Q: What does MACE-MPA-0 (machine-learned potential) give for C2CaCdO6 [P21/c, No. 14] (remark: doubtful: the cell and its end members may not have kept one structure)?
A: The energy of mixing ΔE_mix (reference states: CaCO3 and CdCO3, both in space group Pnma) is 1.025 meV atom⁻¹.